Within DFT (r2SCAN), orthorhombic GaHfSi [Cmcm] is found to have a Ga quadrupolar coupling magnitude of 13.2 MHz, a position of the highest-frequency peak in the gallium NQR spectrum of 6.74 MHz, a principal EFG component V$_{zz}$ at the Si site of 4.29 ×10²¹ V/m² and a η of the EFG at Si of 0.56. Within DFT (r2SCAN), hexagonal Mn$_3$TaHf$_2$ [P6$_3$/mmc] is found to have a Ta quadrupolar coupling magnitude of 892 MHz, a position of the highest-frequency peak in the tantalum NQR spectrum of 188 MHz, a principal EFG component V$_{zz}$ at the Mn site of -1.68 ×10²¹ V/m², a η of the EFG at Mn of 0.20, a Mn quadrupolar coupling magnitude of 13.4 MHz and a position of the highest-frequency peak in the manganese NQR spectrum of 4.00 MHz.